Within LDA, a Br dopant on a Cl site in KCuFCl2 (I4/mcm, tetragonal) (1 of 12 replaced) is found to have a density of states within about 0.4 eV of the Fermi energy of 0.238 states/eV per atom.
Mg8LaZn4 (I4/mmm) was studied in PBEsol (remark: doubtful), where its density of states within about 0.4 eV of the Fermi energy equals 0.359 states/eV per atom.
Within HSE06, a Zn dopant on a B site (site 4 of 4) in B3Si (C2/m, monoclinic) (1 of 48 replaced) is found to have a net spin magnetisation per cell of 1 Bohr magnetons and a highest spin magnetic moment among all atomic sites of 0.181 Bohr magnetons.
A neutral vacant B site (3-fold site) in CaB2S4 (Cc, monoclinic) (simulation box of 42 atoms) was studied in DSH (remark: doubtful: the result may have an error that comes from the set-up or the analysis), where its highest spin magnetic moment among all atomic sites equals 0.305 Bohr magnetons.
Within LDA, the (100) facet of CaNi4Sb2 (P42/mnm, tetragonal) (thickness t = 11.3 Å) is found to have a density of states within about 0.2 eV of the Fermi energy of 0.887 states/eV per atom.
Within HISS+SOC, the (010) facet of Zr2PtGe (P21/m, monoclinic) (thickness t = 7.8 Å) is found to have a theoretical bandgap energy of 0.0 eV.
Within HSEsol, the (100) facet of SrCrMn2F8 (Cmmm, orthorhombic) (thickness t = 10.5 Å) (remark: not the ground state) is found to have a highest spin magnetic moment among all atomic sites of 4.455 Bohr magnetons.
A sheet of Y2GeCl2 (R-3m) (2 layers) was studied in vdW-DF2, where its theoretical bandgap energy equals 0.3 eV.
Within r2SCAN+SOC, IrRh4Al5 (P4/mmm) is found to have a density of states within about 0.4 eV of the Fermi energy of 0.290 states/eV per atom.
The (010) facet of K3F2Br (Immm, orthorhombic) (thickness t = 13.1 Å) was studied in HSE12, where its ionization potential equals 6.0 eV.
Cd3Zn2S2Se3 (R3m) was studied in PBEsol, where its CBM effective mass equals 0.08 m₀.
V16ON (Cmmm, orthorhombic) was studied in PBEsol, where its density of states within about 0.4 eV of the Fermi energy equals 0.967 states/eV per atom, its isotropic shear modulus μ (Hill approximation) equals 72.15 GPa, its VRH-averaged elastic modulus E equals 194.9 GPa, its maximum zone-centre vibrational frequency of the computational cell equals 750.8 cm⁻¹, its V8O–V8N mixing energy (P42/mnm endmembers as reference) equals -0.344 meV per atom and its νH equals 0.351.
An Au dopant on an Ag site (site 1 of 3) in Ag5In3 (Cmmm, orthorhombic) (1 of 20 replaced) was studied in PBEsol, where its density of states within about 0.4 eV of the Fermi energy equals 0.310 states/eV per atom.
HfZr4Ag (P4/mmm, tetragonal) was studied in r2SCAN, where its formation energy per atom equals 0.0 eV atom⁻¹.
CaLa2Pd (Pnma, orthorhombic) was studied in vdW-DF3-opt1 (remark: doubtful: it includes the strain energy of another functional's geometry), where its formation energy per atom equals -0.4 eV atom⁻¹.
FePd2Au (P4/mmm, tetragonal) was studied in BLYP, where its density of states within about 0.2 eV of the Fermi energy equals 0.647 states/eV per atom, its average vF equals 4.974 10⁵ m/s, its spin polarization P close to the Fermi level equals -61.98 % and its highest spin magnetic moment among all atomic sites equals 3.074 Bohr magnetons.